First-principles data

Task: estimate the r²SCAN+rVV10 result for a single Ru adatom on 3% biaxially tensile-strained Cu(100) (remark: the adatom is metastable, as it's lower once it enters or rearranges the surface).
Answer: energy change on exchange with a surface atom -0.652 eV

Q: What does r²SCAN+rVV10 give for a single Ru adatom on Ta(110) with Bi in a quarter of its top layer (remark: a lower site may have been missed; the adatom is metastable, as it's lower once it enters or rearranges the surface; probably depends on the cell's size; the added element's arrangement is assumed)?
A: The energy change on exchange with a surface atom is 0.554 eV.

Task: estimate the r²SCAN+rVV10 result for a single Cu adatom on W(110) with Au in a quarter of its top layer (remark: the added element's arrangement is assumed).
Answer: energy change on exchange with a surface atom -0.284 eV

Task: estimate the r²SCAN+rVV10 result for a single W adatom on Mo(110) with Ni in a quarter of its top layer (remark: the added element's arrangement is assumed).
Answer: energy change on exchange with a surface atom -1.406 eV